Simulation summary

optB88-vdW run on BaMgAl₃ in I4̄m2 finished: enthalpy of formation = -0.4 eV per atom
HSE06 hybrid DFT run on MoGeC₂ in P3m1 finished: enthalpy of formation = 0.5 eV per atom
PET-OMat-S+D3(BJ) (machine-learned potential) run on CaAl₂Se₄ in I422 (remark: without LO-TO splitting) finished: highest Γ-point phonon frequency = 418 cm⁻¹
PET-OMat-S (machine-learned potential) run on ordered Ag₂GeS₂Te₀.₅Se₀.₅ in Cm finished: volume = 25 Å³ per atom